Simulation summary

* InAs (F-43m) with Ge on 3.7% of the As sites (6.6×10²⁰ cm⁻³), periodic array of neutral dopants, at the undoped r2SCAN+rVV10 lattice, no spin-orbit coupling: LAK on r²SCAN geometries (remark: not checked against measurements) ratio of free-hole concentration to dopant concentration 1
* GaAs (F-43m) with Zn on 3.12% of the Ga sites (6.9×10²⁰ cm⁻³), periodic array of neutral dopants, at the undoped r2SCAN lattice, no spin-orbit coupling: TASK on r²SCAN geometries (remark: not checked against measurements) ratio of free-hole concentration to dopant concentration 1
* 2H-MoTe2 (P63/mmc) with Ta on 12.5% of the Mo sites (1.6×10²¹ cm⁻³), bulk layered crystal, periodic array of neutral dopants, at the undoped r2SCAN+rVV10 lattice, no spin-orbit coupling: TASK on r²SCAN+rVV10 geometries (remark: not checked against measurements) ratio of free-hole concentration to dopant concentration 1
* GaN (P63mc) with Be on 1.39% of the Ga sites (6.1×10²⁰ cm⁻³), periodic array of neutral dopants, at the undoped r2SCAN lattice, no spin-orbit coupling: r2SCAN (remark: not checked against measurements) ratio of free-hole concentration to dopant concentration 1
* InP (F-43m) with Si on 6.25% of the P sites (1.2×10²¹ cm⁻³), periodic array of neutral dopants, at the undoped r2SCAN+rVV10 lattice, no spin-orbit coupling: HSE06 on r²SCAN geometries (remark: not checked against measurements) ratio of free-hole concentration to dopant concentration 1, computed undoped host band gap 1.389 eV
* Tl-doped Si (Fd-3m, 7.7×10²⁰ cm⁻³, 1.56 at.% substitutional Tl), neutral dopants on a regular lattice, r2SCAN cell of the dopant-free crystal, SOC off: r2SCAN (remark: not checked against measurements) ratio of free-hole concentration to dopant concentration 1
* diamond-structure Si (Fd-3m) in which B replaces 1.85% of the atoms (N_B = 9.2×10²⁰ cm⁻³), periodic array of neutral dopants, at the undoped r2SCAN lattice, no spin-orbit coupling: HSE06 on r²SCAN geometries (remark: not checked against measurements) ratio of free-hole concentration to dopant concentration 1, computed undoped host band gap 1.149 eV
* 4H-SiC (P63mc) with Al on 6.25% of the Si sites (3.0×10²¹ cm⁻³), periodic array of neutral dopants, site beside 4 C (hexagonal), at the undoped r2SCAN lattice, site symmetry 3m, no spin-orbit coupling: r2SCAN (remark: not checked against measurements; another form is close in energy, and other methods may prefer it) ratio of free-hole concentration to dopant concentration 1